DFT results

LDA run on trigonal CdHgSeTe(11-20) surface [No. 156], 4.5 Å film finished: ionization potential = 5.70 eV
PBE run on Mo2TeS3, sheet finished: ionization potential = 5.40 eV